Computed values

* Mo-doped α-Ga2O3 (R-3c) with 3.12% of the Ga sites substituted (1.3×10²¹ cm⁻³), regularly spaced neutral dopants, constrained to the pristine r2SCAN cell, no SO coupling: TASK on r2SCAN geometries (remark: not checked against measurements) theoretical mean energy of the majority-spin Mo d level in the gap above the valence band edge 2.99 eV, theoretical minimum energy of the spin-majority Mo d level in the band gap, measured from the valence band maximum 2.95 eV, theoretical E_top of the majority-spin Mo d gap level − E_VBM 3.06 eV, majority-spin in-gap Mo d level occupation 100 %, Mo site-projected fraction of the majority-channel Mo d-like gap level 79 %